Computed values

LaSc2Ag (P4mm, tetragonal); r2SCAN; small-sphere absorption in water over the 400–700 nm range 23 μm²/μm³; small-sphere absorption in water over the 700–1350 nm range 4.8 μm²/μm³
Sc4MgPd3 (P4/mmm, tetragonal); r2SCAN; small-sphere absorption in water over the 400–700 nm range 26 μm²/μm³; small-sphere absorption in water over the 700–1350 nm range 8.7 μm²/μm³
Sc4SiS2 (Cmcm); r2SCAN; small-sphere absorption in water over the 400–700 nm range 19 μm²/μm³; small-sphere absorption in water over the 700–1350 nm range 9.3 μm²/μm³
Y2RuSn (P4/mmm, tetragonal); r2SCAN; small-sphere absorption in water over the 400–700 nm range 14 μm²/μm³; small-sphere absorption in water over the 700–1350 nm range 5.1 μm²/μm³
Sr3InP (C2/m, monoclinic); r²SCAN+rVV10; small-sphere absorption in water over the 400–700 nm range 21 μm²/μm³; small-sphere absorption in water over the 700–1350 nm range 6.3 μm²/μm³
Rh4Zn (I4/m, tetragonal); r2SCAN; small-sphere absorption in water over the 400–700 nm range 8.2 μm²/μm³; small-sphere absorption in water over the 700–1350 nm range 1.8 μm²/μm³
CaY2ScSe4 (P2/m, monoclinic); r2SCAN; small-sphere absorption in water over the 400–700 nm range 30 μm²/μm³; small-sphere absorption in water over the 700–1350 nm range 18 μm²/μm³
La4P2SeBr (P2/m, monoclinic); r²SCAN+rVV10; small-sphere absorption in water over the 400–700 nm range 12 μm²/μm³; small-sphere absorption in water over the 700–1350 nm range 26 μm²/μm³
Ca4MgAg3 (P4/mmm, tetragonal); r2SCAN; small-sphere absorption in water over the 400–700 nm range 45 μm²/μm³; small-sphere absorption in water over the 700–1350 nm range 7.0 μm²/μm³
IrAg2Zn5 (I4/mmm); r2SCAN; small-sphere absorption in water over the 400–700 nm range 21 μm²/μm³; small-sphere absorption in water over the 700–1350 nm range 3.9 μm²/μm³
NiRuGe2 (Pmc21, orthorhombic); r2SCAN; small-sphere absorption in water over the 400–700 nm range 11 μm²/μm³; small-sphere absorption in water over the 700–1350 nm range 3.6 μm²/μm³
CaLaAu2 (P21/m, monoclinic); r2SCAN; small-sphere absorption in water over the 400–700 nm range 30 μm²/μm³; small-sphere absorption in water over the 700–1350 nm range 6.7 μm²/μm³
La2RuZnC (P4/mmm, tetragonal); r2SCAN; small-sphere absorption in water over the 400–700 nm range 22 μm²/μm³; small-sphere absorption in water over the 700–1350 nm range 4.7 μm²/μm³
Sc3CuAg2 (P4/mmm, tetragonal); r2SCAN; small-sphere absorption in water over the 400–700 nm range 27 μm²/μm³; small-sphere absorption in water over the 700–1350 nm range 9.7 μm²/μm³
HfCl3 (P63/mcm, hexagonal); r²SCAN+rVV10; small-sphere absorption in water over the 400–700 nm range 18 μm²/μm³; small-sphere absorption in water over the 700–1350 nm range 3.6 μm²/μm³
LaYAsSe (R3m, rhombohedral); r²SCAN+rVV10; small-sphere absorption in water over the 400–700 nm range 8.5 μm²/μm³; small-sphere absorption in water over the 700–1350 nm range 24 μm²/μm³